DFT results

crystal & symmetry & theory & result \\
\hline
Ni$_2$CuSn & Pmmn & r2SCAN meta-GGA & ρλ figure of merit along the worst transport axis 13.9 ×10⁻¹⁶ Ω m² \\
CaZnFe(AsO4)2(O2) & P-1 & r2SCAN+U & Zn NQCC (absolute value) 26.9 MHz; highest zero-field quadrupole resonance frequency of the Zn nuclei 7.14 MHz; electric field gradient V$_{zz}$ at Fe 9.73 ×10²¹ V/m²; asymmetry parameter η of the Fe EFG tensor 0.52; electric field gradient V$_{zz}$ at As -9.78 ×10²¹ V/m²; asymmetry parameter η of the As EFG tensor 0.84 \\